{"compound": "otherwise clean Si0.5Ge0.5(001)-(2×1) coherently strained to Si (−2.0% strain)", "system": "reaction SbH* → Sb* + H* (decomposition of an adsorbed fragment; the group's H moves to a surface Ge atom that is bonded to its site) bridging neighbouring atoms of two dimers in one row (Si and Si), surface cell area 2.36 nm²", "method": "transition-state theory on rev-vdW-DF2//r²SCAN+rVV10", "remark": "r2SCAN+rVV10 missed its lab check on barriers; one random arrangement of the alloy; the reference surface relaxed to a lower form", "log₁₀ of the first-order rate constant for barrier crossing at 400 °C, in s⁻¹": 8.7, "log₁₀ of the first-order rate constant for barrier crossing at 600 °C, in s⁻¹": 9.6, "log₁₀ of the first-order rate constant for barrier crossing at 800 °C, in s⁻¹": 10.2, "log₁₀ of the first-order rate constant for barrier crossing at 1000 °C, in s⁻¹": 10.6}
{"compound": "α-cristobalite SiO2(101) surface with 4.9 NH2/nm²", "system": "reaction N-H* + SiH2(NEt2)2 → N-SiH2(NEt2)* + HNEt2 (first ligand exchange), 1.63 nm² surface cell", "method": "transition-state theory on HSE06-D3(BJ)//r²SCAN+rVV10 with a ωB97M-V cluster correction", "remark": "r2SCAN+rVV10 missed its lab check on barriers; the surface is metastable, as it has a lower form", "log10 of the rate constant (s⁻¹) for reaction from the adsorbed state at 100 °C": -7.3, "log10 of the rate constant (s⁻¹) for reaction from the adsorbed state at 200 °C": -3.2, "log10 of the rate constant (s⁻¹) for reaction from the adsorbed state at 300 °C": -0.5, "log10 of the rate constant (s⁻¹) for reaction from the adsorbed state at 400 °C": 1.4}
{"compound": "otherwise uncovered (110) surface of AlAs", "system": "reaction C2H5* + H* → C2H6(g) (recombinative desorption) at two top atoms that face each other across a trough (Al-C2H5 and As-H), surface cell area 1.36 nm²", "method": "transition-state theory on rev-vdW-DF2//r²SCAN+rVV10", "remark": "r2SCAN+rVV10 missed its lab check on barriers", "log₁₀ of the first-order rate constant for barrier crossing at 400 °C, in s⁻¹": 6.0, "log₁₀ of the first-order rate constant for barrier crossing at 550 °C, in s⁻¹": 7.2, "log₁₀ of the first-order rate constant for barrier crossing at 700 °C, in s⁻¹": 8.0}
{"compound": "β-phase Si3N4(0001) with surface group densities of 6.0 nm⁻² (NH2) and 6.0 nm⁻² (NH)", "system": "reaction N-H* + NiCp2 → N-Ni(C5H5)* + CpH (first ligand exchange), surface cell area 1.50 nm²", "method": "transition-state theory on r²SCAN+rVV10", "remark": "this method missed its lab check on barriers; a second program differs on some of this step's energies", "log10 of the rate constant in s⁻¹ from the adsorbed state at 100 °C": -9.7, "log10 of the rate constant in s⁻¹ from the adsorbed state at 200 °C": -5.0, "log10 of the rate constant in s⁻¹ from the adsorbed state at 300 °C": -1.9, "log10 of the rate constant in s⁻¹ from the adsorbed state at 400 °C": 0.2}
{"compound": "otherwise bare GaAs(110) surface under +3.0% biaxial strain", "system": "reaction CH3* + H* → CH4(g) (recombinative desorption) at two bonded surface atoms (Ga-CH3 and As-H), surface cell area 1.44 nm²", "method": "transition-state theory on RPBE//r²SCAN+rVV10", "remark": "r2SCAN+rVV10 missed its lab check on barriers; a higher saddle may lie on the way", "log₁₀ of the first-order rate constant for barrier crossing at 400 °C, in s⁻¹": 1.9, "log₁₀ of the first-order rate constant for barrier crossing at 550 °C, in s⁻¹": 3.9, "log₁₀ of the first-order rate constant for barrier crossing at 700 °C, in s⁻¹": 5.3}
{"compound": "otherwise adsorbate-free Ge(001)-(2×1)", "system": "reaction Si2H5* → SiH(SiH3)* + H* (decomposition of an adsorbed fragment; the group's H moves to a surface Ge atom that is bonded to its site, and its Si atom bonds to a surface Ge atom that is bonded to its site) at neighbouring atoms of two dimers in one row (Ge-Si2H5 and Ge-H), surface cell area 2.56 nm²", "method": "transition-state theory on r²SCAN+rVV10", "remark": "this method missed its lab check on barriers; a state with two lone dangling bonds may have a lower, spin-polarized form", "base-10 logarithm of the rate constant (s⁻¹) at 300 °C, with the start of the path as the reference state": 7.7, "base-10 logarithm of the rate constant (s⁻¹) at 400 °C, with the start of the path as the reference state": 8.5, "base-10 logarithm of the rate constant (s⁻¹) at 500 °C, with the start of the path as the reference state": 9.1}
{"compound": "hydroxylated β-Ga2O3(010) with 5.8 terminal and 5.8 bridging OH/nm²", "system": "reaction O-H* + Sn(iPr)(NMe2)3 → O-Sn(iPr)(NMe2)2* + HNMe2 (first ligand exchange), surface cell area 1.37 nm²", "method": "transition-state theory on r²SCAN+rVV10", "remark": "this method missed its lab check on barriers; a lower path may exist", "log10 of the rate constant in s⁻¹ from the adsorbed state at 100 °C": 11.7, "log10 of the rate constant in s⁻¹ from the adsorbed state at 200 °C": 12.0, "log10 of the rate constant in s⁻¹ from the adsorbed state at 300 °C": 12.1}
{"compound": "InN(000-1) with adsorbed H", "system": "reaction AlCH3(g) + H* → AlH(CH3)* (insertion in a surface bond) at a surface N atom, H coverage of 3/4 monolayer, surface supercell of 1.30 nm²", "method": "transition-state theory on HSE06-D3(BJ)//r²SCAN+rVV10", "remark": "not checked against measurements", "log10 of the rate constant in s⁻¹ from the adsorbed state at 400 °C": -1.8, "log10 of the rate constant in s⁻¹ from the adsorbed state at 550 °C": 0.8, "log10 of the rate constant in s⁻¹ from the adsorbed state at 700 °C": 2.6}
{"compound": "amorphous Al2O3 with 7.2 OH/nm²", "system": "reaction O-H* + ZnEt2 → O-ZnEt* + C2H6 (first ligand exchange), surface cell area 1.11 nm²", "method": "transition-state theory on rev-vdW-DF2//r²SCAN+rVV10", "remark": "r2SCAN+rVV10 missed its lab check on barriers; one patch of a glass that a learned potential made", "log10 of the rate constant in s⁻¹ from the adsorbed state at 100 °C": 8.8, "log10 of the rate constant in s⁻¹ from the adsorbed state at 200 °C": 9.5, "log10 of the rate constant in s⁻¹ from the adsorbed state at 300 °C": 10.0, "log10 of the rate constant in s⁻¹ from the adsorbed state at 400 °C": 10.3}
{"compound": "bare Pt(111)", "system": "reaction N2H4 → NHNH2* + H* (dissociative adsorption), 1.07 nm² cell", "method": "transition-state theory on RPBE//r²SCAN+rVV10", "remark": "r2SCAN+rVV10 missed its lab check on barriers; its electronic state is in doubt", "log10 of the rate constant in s⁻¹ from the adsorbed state at 100 °C": -0.8, "log10 of the rate constant in s⁻¹ from the adsorbed state at 200 °C": 1.8, "log10 of the rate constant in s⁻¹ from the adsorbed state at 300 °C": 3.6, "log10 of the rate constant in s⁻¹ from the adsorbed state at 400 °C": 4.8}
{"compound": "clean GaN(10-10), strained by −1.5% in its plane", "system": "reaction NH3(g) → NH2* + H* (dissociative adsorption; NH2 goes to the Ga atom and H to the N atom) at two bonded surface atoms (bare Ga and bare N), 1.28 nm² cell", "method": "transition-state theory on ωB97M-V//r²SCAN+rVV10", "remark": "r2SCAN+rVV10 missed its lab check on barriers", "log10 of the rate constant in s⁻¹ from the adsorbed state at 700 °C": 8.8, "log10 of the rate constant in s⁻¹ from the adsorbed state at 900 °C": 9.6, "log10 of the rate constant in s⁻¹ from the adsorbed state at 1100 °C": 10.2}
{"compound": "Mo(110) with a 0.5 ML p(2×1) O overlayer in threefold hollow sites", "system": "reaction SiH3(NiPr2) → SiH3* + NiPr2* (dissociative adsorption), surface cell area 1.12 nm²", "method": "transition-state theory on rev-vdW-DF2//r²SCAN+rVV10", "remark": "r2SCAN+rVV10 missed its lab check on barriers; a barrierless path may exist; a lower path may exist", "log10 of the rate constant in s⁻¹ from the adsorbed state at 100 °C": -3.8, "log10 of the rate constant in s⁻¹ from the adsorbed state at 200 °C": -0.3, "log10 of the rate constant in s⁻¹ from the adsorbed state at 300 °C": 2.0, "log10 of the rate constant in s⁻¹ from the adsorbed state at 400 °C": 3.6}
{"compound": "Ta(110) with a terrace F density of 3.3 per nm²", "system": "etch step *TaF3 + *F → TaF4(g) (the Ta is an adatom, and takes F from the terrace), surface unit cell of 1.23 nm²", "method": "transition-state theory on RPBE//r²SCAN+rVV10", "remark": "not checked against measurements; a lower path may exist; its electronic state is in doubt; the products lie above the transition state", "log k (k in s⁻¹) for barrier crossing from the initial state at 25 °C": 3.2, "log k (k in s⁻¹) for barrier crossing from the initial state at 250 °C": 7.6, "log k (k in s⁻¹) for barrier crossing from the initial state at 600 °C": 9.9}
{"compound": "otherwise adsorbate-free Si(001)-(2×1)", "system": "reaction Si2H5* → SiH2* + SiH3* (decomposition of an adsorbed fragment; the group's SiH3 moves to a surface Si atom that is three or more bonds from its site, and its Si atom bonds to a surface Si atom that is two bonds from its site) at the two atoms of one dimer (Si-Si2H5 and Si-H), surface cell area 2.36 nm²", "method": "transition-state theory on rev-vdW-DF2//r²SCAN+rVV10", "remark": "r2SCAN+rVV10 missed its lab check on barriers; a state with two lone dangling bonds may have a lower, spin-polarized form; other bonds change too; the reference surface relaxed to a lower form", "log₁₀ of the first-order rate constant for barrier crossing at 400 °C, in s⁻¹": 2.6, "log₁₀ of the first-order rate constant for barrier crossing at 600 °C, in s⁻¹": 4.9, "log₁₀ of the first-order rate constant for barrier crossing at 800 °C, in s⁻¹": 6.3, "log₁₀ of the first-order rate constant for barrier crossing at 1000 °C, in s⁻¹": 7.3}
{"compound": "bare Cu(100) facet", "system": "reaction Ti(NMe2)4 → Ti(NMe2)3* + NMe2* (dissociative adsorption), surface cell area 1.01 nm²", "method": "transition-state theory on r²SCAN+rVV10", "remark": "this method missed its lab check on barriers; crowded by its periodic images", "log10 of the rate constant in s⁻¹ from the adsorbed state at 100 °C": 5.9, "log10 of the rate constant in s⁻¹ from the adsorbed state at 200 °C": 7.4, "log10 of the rate constant in s⁻¹ from the adsorbed state at 300 °C": 8.3, "log10 of the rate constant in s⁻¹ from the adsorbed state at 400 °C": 9.0}
{"compound": "hydroxylated m-HfO2(-111) (2.3 terminal OH nm⁻², 2.3 bridging OH nm⁻²)", "system": "reaction O-Ta(NMe2)4* + H2O → O-Ta(NMe2)3(OH)* + HNMe2 (co-reactant's ligand exchange; following O-H* + Ta(NMe2)5 → O-Ta(NMe2)4* + HNMe2; the grafted Ta is bonded to one O and one OH of the surface), surface cell area 1.31 nm²", "method": "transition-state theory on rev-vdW-DF2//r²SCAN+rVV10", "remark": "r2SCAN+rVV10 missed its lab check on barriers; a barrierless path may exist; the barrier may be largely the molecule's release from another site", "log10 of the rate constant in s⁻¹ from the adsorbed state at 400 °C": 4.3}
{"compound": "clean InP(110)", "system": "reaction Mg(C5H5)2(g) → MgC5H5* + C5H5* (dissociative adsorption; MgC5H5 goes to the In atom and C5H5 to the P atom) at two top atoms that face each other across a trough (bare In and bare P), 1.47 nm² cell", "method": "transition-state theory on r²SCAN+rVV10", "remark": "this method missed its lab check on barriers; a lower path may exist", "log k (base 10, s⁻¹) relative to an intermediate as the starting state, T = 400 °C": 2.3, "log k (base 10, s⁻¹) relative to an intermediate as the starting state, T = 550 °C": 4.0, "log k (base 10, s⁻¹) relative to an intermediate as the starting state, T = 700 °C": 5.2}
{"compound": "La2O3 (0001) (hexagonal, hydroxylated, 10.0 OH/nm²)", "system": "reaction O-AlMe(OiPr)* + H2O → O-Al(OH)(OiPr)* + CH4 (co-reactant's ligand exchange; following O-H* + AlMe2(OiPr) → O-AlMe(OiPr)* + CH4; the grafted Al is bonded to one O and one OH of the surface), surface cell area 1.20 nm²", "method": "transition-state theory on r²SCAN+rVV10", "remark": "this method missed its lab check on barriers", "log10 of the rate constant in s⁻¹ from the adsorbed state at 300 °C": 3.4, "log10 of the rate constant in s⁻¹ from the adsorbed state at 400 °C": 4.7}
{"compound": "bixbyite-structure In2O3(111) surface hydroxylated with 3.4 bridge-bonded OH per nm²", "system": "reaction O-H* + O-InCl2* → (O)2InCl* + HCl (later ligand exchange; following O-H* + InCl3 → O-InCl2* + HCl; the grafted In is bonded to one O and one OH of the surface), surface cell area 1.78 nm²", "method": "transition-state theory on r²SCAN+rVV10", "remark": "this method missed its lab check on barriers; the products lie above the transition state", "log₁₀ of the first-order rate constant for barrier crossing at 100 °C, in s⁻¹": -15.6, "log₁₀ of the first-order rate constant for barrier crossing at 200 °C, in s⁻¹": -9.5, "log₁₀ of the first-order rate constant for barrier crossing at 300 °C, in s⁻¹": -5.5, "log₁₀ of the first-order rate constant for barrier crossing at 400 °C, in s⁻¹": -2.7}
{"compound": "Ge(001)-(2×1) with all other surface sites capped by Cl", "system": "reaction F* + H* → HF(g) (recombinative desorption) at the two atoms of one dimer (Ge-F and Sn-H), surface cell area 2.56 nm²", "method": "transition-state theory on RPBE//r²SCAN+rVV10", "remark": "r2SCAN+rVV10 missed its lab check on barriers", "log₁₀ of the first-order rate constant for barrier crossing at 300 °C, in s⁻¹": 0.2, "log₁₀ of the first-order rate constant for barrier crossing at 400 °C, in s⁻¹": 2.1, "log₁₀ of the first-order rate constant for barrier crossing at 500 °C, in s⁻¹": 3.5}
{"compound": "3C-SiC(001)-2×1, otherwise covered with H", "system": "reaction SiH3* → SiH2* + H* (decomposition of an adsorbed fragment; the group's H moves to a surface Si atom that is bonded to its site) at the two atoms of one dimer (Si-SiH3 and bare Si), surface cell area 1.52 nm²", "method": "transition-state theory on ωB97M-V//r²SCAN+rVV10", "remark": "r2SCAN+rVV10 missed its lab check on barriers", "log₁₀ of the first-order rate constant for barrier crossing at 1100 °C, in s⁻¹": 8.6, "log₁₀ of the first-order rate constant for barrier crossing at 1350 °C, in s⁻¹": 9.3, "log₁₀ of the first-order rate constant for barrier crossing at 1600 °C, in s⁻¹": 9.8}
{"compound": "otherwise clean GaSb(110)", "system": "reaction AsH2C(CH3)3(g) + CH3* → AsHC(CH3)3* + CH4(g) (exchange with a surface group; the molecule's H atom bonds to the surface group's C atom, and the rest of the molecule stays on the surface) at a surface Ga atom, a neighbouring Sb bears H, 1.58 nm² cell", "method": "transition-state theory on rev-vdW-DF2//r²SCAN+rVV10", "remark": "not checked against measurements", "log10 of the rate constant in s⁻¹ from the adsorbed state at 400 °C": 3.9, "log10 of the rate constant in s⁻¹ from the adsorbed state at 550 °C": 5.5, "log10 of the rate constant in s⁻¹ from the adsorbed state at 700 °C": 6.6}